First-principles data

According to r²SCAN, an In atom (neighbours O at 2.06, 2.19, 2.27 and 2.30 Å; nearest metal In at 3.19 Å; 2.27 Å from the defect) with the most spin in its sphere at an O vacancy (charge +1; the missing O was bonded to 1 In, 1 Ga and 1 Zn; nearest metals In at 2.3 Å, Zn at 2.3 Å, Ga at 2.6 Å, Zn at 3.2 Å and Zn at 3.4 Å) in a-InGaZnO₄ (low density, 5.53 g/cc) (remark: not checked against measurements; a learned potential made the glass; it may ionize in a larger cell; this method's Ga and In couplings were 30 to 70% too small in two measured radicals; the isotropic part lacks core polarization) has an a_iso(¹¹⁵In) of 5183 MHz, a smallest-magnitude principal value of the ¹¹⁵In hyperfine tensor of 5103 MHz, a ¹¹⁵In hyperfine interaction along the principal axis of second-strongest coupling of 5112 MHz and a ¹¹⁵In A-tensor principal value (largest by absolute value) of 5334 MHz.
According to HSE06 on r²SCAN geometries, an In atom (neighbours O at 2.04, 2.06, 2.12 and 2.21 Å; H at 1.89 Å; nearest metal Zn at 3.01 Å; 1.89 Å from the defect) at interstitial H (charge 0; as H on metal; nearest metals Zn at 1.7 Å, In at 1.9 Å, In at 3.4 Å, In at 3.5 Å and Zn at 3.6 Å) in amorphous InGaZnO_x (In/Ga/Zn molar ratio 3/1/1) (remark: a learned potential made the glass; the structure isn't a minimum in HSE06; this method's Ga and In couplings were 30 to 70% too small in two measured radicals; the isotropic part lacks core polarization; this form is never the stable one in HSE06) has an a_iso(¹¹⁵In) of -123 MHz, a smallest-magnitude principal value of the ¹¹⁵In hyperfine tensor of -71.0 MHz, a ¹¹⁵In hyperfine interaction along the principal axis of second-strongest coupling of -144 MHz and a ¹¹⁵In A-tensor principal value (largest by absolute value) of -155 MHz.
According to r²SCAN, an In atom (neighbours O at 2.04, 2.06, 2.10, 2.18 and 2.30 Å; nearest metal Ga at 3.25 Å; 5.19 Å from the defect) at an O vacancy (charge +1; the missing O was bonded to 1 In and 2 Ga; nearest metals Ga at 1.5 Å, Ga at 2.0 Å, In at 2.5 Å, Ga at 3.3 Å and Ga at 3.6 Å) in amorphous In-Ga oxide (In:Ga = 1:5) (remark: not checked against measurements; a learned potential made the glass; this method's Ga and In couplings were 30 to 70% too small in two measured radicals; the isotropic part lacks core polarization; this form is never the stable one in HSE06) has an a_iso(¹¹⁵In) of 154 MHz, a smallest-magnitude principal value of the ¹¹⁵In hyperfine tensor of 151 MHz, a ¹¹⁵In hyperfine interaction along the principal axis of second-strongest coupling of 151 MHz and a ¹¹⁵In A-tensor principal value (largest by absolute value) of 160 MHz.
According to LAK on r²SCAN geometries, an In atom (neighbours O at 2.09, 2.11, 2.17, 2.20 and 2.23 Å; nearest metal In at 3.06 Å; 4.45 Å from the defect) at an O vacancy (charge +1; the missing O was bonded to 2 In and 2 Zn; nearest metals Zn at 2.0 Å, In at 2.1 Å, In at 2.3 Å, Zn at 2.5 Å and In at 3.2 Å) in amorphous InGaZnO_x (In/Ga/Zn molar ratio 1/1/2) (remark: not checked against measurements; a learned potential made the glass; the isotropic part lacks core polarization; this form is never the stable one in HSE06) has an a_iso(¹¹⁵In) of 119 MHz, a smallest-magnitude principal value of the ¹¹⁵In hyperfine tensor of 117 MHz, a ¹¹⁵In hyperfine interaction along the principal axis of second-strongest coupling of 117 MHz and a ¹¹⁵In A-tensor principal value (largest by absolute value) of 124 MHz.